Calculated properties

monoclinic Bi$_2$Sb$_4$Se$_6$Te$_3$ (space group C2/m), atomically thin sheet, layer count 1 by PBE+D3(BJ) → cleaving energy 0.4 J/m^2
rhombohedral GaScO$_3$ (space group R32) by MACE-MPA-0 (machine-learned potential) → G$_{VRH}$ 76.43 GPa, modulus of elasticity (Hill average) 200.5 GPa, elastic constant C$_{11}$ 305.0 GPa, elastic constant C$_{12}$ 140.8 GPa, elastic constant C$_{13}$ 112.1 GPa, elastic constant C$_{33}$ 264.7 GPa
Al3GaSe2S2, sheet by HSE06@PBE (remark: doubtful) → ionization potential 6.3 eV
cubic AgPb$_3$ (space group Fm-3m) by DFT (r2SCAN) (remark: doubtful: the cell and its end members may not have kept one structure) → mixing energy relative to Pb and Ag in the Im-3m structure 132.6 meV/atom
rhombohedral ScInO$_3$ (space group R32), neutral indium vacancy, 40-atom cell, μ$_i$ = μ$_i$(pure element) by r²SCAN+rVV10 → E$_f$ 9.2 eV
orthorhombic InGa$_2$Sb$_3$ (space group Imm2) by PET-MAD-S 1.6 (machine-learned potential) → cell volume per atom 31 Å³/atom
hexagonal Mg$_3$ZnS$_4$ (space group P-6m2), aluminum-on-zinc substitution, 1-in-4 replacement by DFT (PBEsol) → lattice constant a 4.249 angstrom, lattice constant c 10.50 angstrom, mean distance between the dopant and its 5 nearest neighbours 2.443 angstrom, change in average atomic volume 0.689 %
marcasite-type RuP$_2$ (space group Pnnm), neutral phosphorus vacancy, 24 atoms per supercell by DFT (r2SCAN) → average nearest-neighbor outward relaxation at the defect site 0.177 angstrom, maximum atomic displacement in the host lattice 0.337 angstrom
monoclinic HfSnSe$_3$Te (space group Cm) by PBE+D3(BJ) → heat of formation -0.7 eV/atom
monoclinic FeNiP$_4$(110) (space group P2/m), 7.5-Å-thick slab by DFT (LDA) (remark: doubtful) → density of states within about 0.2 eV of the Fermi energy 0.401 states/eV per atom
orthorhombic CuInAl(110) (space group Fmmm), 8.8-Å-thick slab by DFT (PBE) → density of states within about 0.2 eV of the Fermi energy 0.372 states/eV per atom
monoclinic MoTa₂CN₂ (space group Pm) by DFT (r2SCAN) → density of states within about 0.4 eV of the Fermi energy 0.184 states/eV per atom
tetragonal Bi$_2$Cl$_5$F (space group I4/mmm) by DFT (PBE) → electron band mass 0.17 m0
thortveitite-type Y$_2$Si$_2$O$_7$ by DFT (PBEsol) → average distance from Si to its 4 nearest neighbors 1.638 angstrom
Ba$_2$SnO$_4$, (001) thin film, thickness ≈ 13 Å, Pb substituted for the outermost Ba by DFT (LDA) → ionization potential 5.4 eV
tetragonal SnGeO$_4$(001) (space group I4$_1$/a), 10.7-Å-thick slab by DFT (r2SCAN) → ionization potential 8.2 eV